Computed values

scalar-relativistic MP2 gives an isolated pair of neutral Se and Pd atoms (lowest electronic state found, spin-unrestricted) (remark: unlike r2SCAN's) a number of unpaired electrons (n_α − n_β) at r = 1 Å of 0.00.

scalar-relativistic r2SCAN predicts that an isolated pair of neutral Ar and Cu atoms (lowest electronic state found, spin-unrestricted) has a number of unpaired electrons (n_α − n_β) at r = 1.1 Å of 1, a number of unpaired electrons (n_α − n_β) at r = 1.2 Å of 1, a number of unpaired electrons (n_α − n_β) at r = 1.3 Å of 1, a number of unpaired electrons (n_α − n_β) at r = 1.4 Å of 1, a number of unpaired electrons (n_α − n_β) at r = 1.5 Å of 1 and a number of unpaired electrons (n_α − n_β) at r = 1.6 Å of 1.

scalar-relativistic ωB97M-V gives an isolated neutral C–V atom pair (lowest-lying state found, unrestricted orbitals) (remark: unlike r2SCAN's) a number of unpaired electrons (n_α − n_β) at r = 0.9 Å of 1.

scalar-relativistic LDA gives a system of two uncharged Rb atoms in free space (lowest-lying state found, unrestricted orbitals) (remark: unlike r2SCAN's) a number of unpaired electrons (n_α − n_β) at r = 1 Å of 0.00, a number of unpaired electrons (n_α − n_β) at r = 1.2 Å of 2 and a number of unpaired electrons (n_α − n_β) at r = 1.3 Å of 2.